crystal, symmetry, theory, long-wavelength refractive index, clamped-ion dielectric permittivity ε(∞), optical constant n at 589 nm, zero-frequency electronic birefringence Δn(0), double refraction for 589 nm light, energy at which direct absorption first reaches 1 per micrometre [eV]
Tl3Tm2ScTe6, C2/m, r²SCAN+rVV10 shifted to the HSE06 gap, 3.05, 9.32, 3.59, 0.105, 0.057, 2.01